Calculated properties

Formula, Case, Theory, Remark, Result
gaseous NbF5(thf), name: pentafluoro(tetrahydrofuran)niobium, G0W0@ωB97X-D3(BJ)//ωB97X-D3(BJ), not checked against measurements, "binding energy of occupied level 13 (counted from the highest, with levels of like energy grouped) 16.4 eV; binding energy of occupied level 14 (counted from the highest, with levels of like energy grouped) 16.6 eV; binding energy of occupied level 15 (counted from the highest, with levels of like energy grouped) 16.8 eV; binding energy of occupied level 16 (counted from the highest, with levels of like energy grouped) 17.1 eV; binding energy of occupied level 17 (counted from the highest, with levels of like energy grouped) 18.3 eV; binding energy of occupied level 18 (counted from the highest, with levels of like energy grouped) 18.5 eV"
gaseous Pt(OAc), name: (acetato)platinum, G0W0@ωB97X-D3(BJ)//ωB97X-D3(BJ), not checked against measurements, "binding energy of occupied level 13 (counted from the highest, with levels of like energy grouped) 14.0 eV; binding energy of occupied level 14 (counted from the highest, with levels of like energy grouped) 14.5 eV; binding energy of occupied level 15 (counted from the highest, with levels of like energy grouped) 16.0 eV; binding energy of occupied level 16 (counted from the highest, with levels of like energy grouped) 16.2 eV; binding energy of occupied level 17 (counted from the highest, with levels of like energy grouped) 16.5 eV; binding energy of occupied level 18 (counted from the highest, with levels of like energy grouped) 18.3 eV"
gaseous Hf(NiPr2)(OMe)3, name: (diisopropylamido)trimethoxohafnium, G0W0@ωB97X-D3(BJ)//ωB97X-D3(BJ), not checked against measurements, "binding energy of occupied level 13 (counted from the highest, with levels of like energy grouped) 14.4 eV; binding energy of occupied level 14 (counted from the highest, with levels of like energy grouped) 14.8 eV; binding energy of occupied level 15 (counted from the highest, with levels of like energy grouped) 15.1 eV; binding energy of occupied level 16 (counted from the highest, with levels of like energy grouped) 15.3 eV; binding energy of occupied level 17 (counted from the highest, with levels of like energy grouped) 15.3 eV; binding energy of occupied level 18 (counted from the highest, with levels of like energy grouped) 15.7 eV"
gaseous CoCp(C2Me2)(CO), name: (2-butyne)(carbonyl)(cyclopentadienyl)cobalt, G0W0@ωB97X-D3(BJ)//ωB97X-D3(BJ), not checked against measurements, "binding energy of occupied level 13 (counted from the highest, with levels of like energy grouped) 14.6 eV; binding energy of occupied level 14 (counted from the highest, with levels of like energy grouped) 15.1 eV; binding energy of occupied level 15 (counted from the highest, with levels of like energy grouped) 15.2 eV; binding energy of occupied level 16 (counted from the highest, with levels of like energy grouped) 16.0 eV; binding energy of occupied level 17 (counted from the highest, with levels of like energy grouped) 17.5 eV; binding energy of occupied level 18 (counted from the highest, with levels of like energy grouped) 18.0 eV"
gaseous YCl2(OEt), name: dichloro(ethoxo)yttrium, G0W0@ωB97X-D3(BJ)//ωB97X-D3(BJ), not checked against measurements, "binding energy of occupied level 13 (counted from the highest, with levels of like energy grouped) 29.8 eV; binding energy of occupied level 14 (counted from the highest, with levels of like energy grouped) 33.5 eV; binding energy of occupied level 15 (counted from the highest, with levels of like energy grouped) 33.9 eV"
gaseous VHEt3, name: triethylhydridovanadium, G0W0@ωB97X-D3(BJ)//ωB97X-D3(BJ), not checked against measurements, "binding energy of occupied level 13 (counted from the highest, with levels of like energy grouped) 14.6 eV; binding energy of occupied level 14 (counted from the highest, with levels of like energy grouped) 14.9 eV; binding energy of occupied level 15 (counted from the highest, with levels of like energy grouped) 15.4 eV; binding energy of occupied level 16 (counted from the highest, with levels of like energy grouped) 19.9 eV; binding energy of occupied level 17 (counted from the highest, with levels of like energy grouped) 23.8 eV"
gaseous PH(NMe2), name: (dimethylamido)hydridophosphorus, G0W0@ωB97X-D3(BJ)//ωB97X-D3(BJ), not checked against measurements, "binding energy of occupied level 13 (counted from the highest, with levels of like energy grouped) 19.0 eV; binding energy of occupied level 14 (counted from the highest, with levels of like energy grouped) 21.7 eV; binding energy of occupied level 15 (counted from the highest, with levels of like energy grouped) 21.8 eV; binding energy of occupied level 16 (counted from the highest, with levels of like energy grouped) 23.5 eV; binding energy of occupied level 17 (counted from the highest, with levels of like energy grouped) 28.5 eV"
gaseous AlMeEt, name: ethyl(methyl)aluminium, G0W0@ωB97X-D3(BJ)//ωB97X-D3(BJ), not checked against measurements, "binding energy of occupied level 13 (counted from the highest, with levels of like energy grouped) 23.8 eV"
gaseous RhH(PF3)2, name: hydridobis(trifluorophosphine)rhodium, G0W0@ωB97X-D3(BJ)//ωB97X-D3(BJ), not checked against measurements, "binding energy of occupied level 13 (counted from the highest, with levels of like energy grouped) 22.6 eV; binding energy of occupied level 14 (counted from the highest, with levels of like energy grouped) 38.3 eV; binding energy of occupied level 15 (counted from the highest, with levels of like energy grouped) 39.8 eV"
gaseous TiCl3(NMe2), name: trichloro(dimethylamido)titanium, G0W0@ωB97X-D3(BJ)//ωB97X-D3(BJ), not checked against measurements, "binding energy of occupied level 13 (counted from the highest, with levels of like energy grouped) 16.8 eV; binding energy of occupied level 14 (counted from the highest, with levels of like energy grouped) 20.9 eV; binding energy of occupied level 15 (counted from the highest, with levels of like energy grouped) 23.9 eV; binding energy of occupied level 16 (counted from the highest, with levels of like energy grouped) 24.3 eV; binding energy of occupied level 17 (counted from the highest, with levels of like energy grouped) 28.3 eV"
gaseous WO(NH2), name: amidooxotungsten, G0W0@ωB97X-D3(BJ)//ωB97X-D3(BJ), not checked against measurements, "binding energy of occupied level 13 (counted from the highest, with levels of like energy grouped) 27.7 eV"
gaseous TiCl2(NMe2)2, name: dichlorobis(dimethylamido)titanium, G0W0@ωB97X-D3(BJ)//ωB97X-D3(BJ), not checked against measurements, "binding energy of occupied level 13 (counted from the highest, with levels of like energy grouped) 16.0 eV; binding energy of occupied level 14 (counted from the highest, with levels of like energy grouped) 16.4 eV; binding energy of occupied level 15 (counted from the highest, with levels of like energy grouped) 20.4 eV; binding energy of occupied level 16 (counted from the highest, with levels of like energy grouped) 23.3 eV; binding energy of occupied level 17 (counted from the highest, with levels of like energy grouped) 23.6 eV; binding energy of occupied level 18 (counted from the highest, with levels of like energy grouped) 27.7 eV"
gaseous ZrF4(OMe2), name: (dimethyl ether)tetrafluorozirconium, G0W0@ωB97X-D3(BJ)//ωB97X-D3(BJ), not checked against measurements, "binding energy of occupied level 13 (counted from the highest, with levels of like energy grouped) 24.8 eV; binding energy of occupied level 14 (counted from the highest, with levels of like energy grouped) 34.1 eV; binding energy of occupied level 15 (counted from the highest, with levels of like energy grouped) 34.8 eV; binding energy of occupied level 16 (counted from the highest, with levels of like energy grouped) 35.8 eV; binding energy of occupied level 17 (counted from the highest, with levels of like energy grouped) 39.9 eV"
gaseous HfCp2(NH2), name: amidobis(cyclopentadienyl)hafnium, G0W0@ωB97X-D3(BJ)//ωB97X-D3(BJ), not checked against measurements, "binding energy of occupied level 13 (counted from the highest, with levels of like energy grouped) 17.9 eV; binding energy of occupied level 14 (counted from the highest, with levels of like energy grouped) 22.4 eV; binding energy of occupied level 15 (counted from the highest, with levels of like energy grouped) 24.8 eV; binding energy of occupied level 16 (counted from the highest, with levels of like energy grouped) 26.8 eV; binding energy of occupied level 17 (counted from the highest, with levels of like energy grouped) 38.0 eV; binding energy of occupied level 18 (counted from the highest, with levels of like energy grouped) 38.9 eV"
gaseous Mo(CO)2(CNMe), name: dicarbonyl(methyl isocyanide)molybdenum, G0W0@ωB97X-D3(BJ)//ωB97X-D3(BJ), not checked against measurements, "binding energy of occupied level 13 (counted from the highest, with levels of like energy grouped) 29.1 eV; binding energy of occupied level 14 (counted from the highest, with levels of like energy grouped) 32.5 eV"
gaseous Rh(C2H4), name: (ethylene)rhodium, G0W0@ωB97X-D3(BJ)//ωB97X-D3(BJ), not checked against measurements, "binding energy of occupied level 13 (counted from the highest, with levels of like energy grouped) 15.5 eV; binding energy of occupied level 14 (counted from the highest, with levels of like energy grouped) 19.0 eV; binding energy of occupied level 15 (counted from the highest, with levels of like energy grouped) 23.6 eV"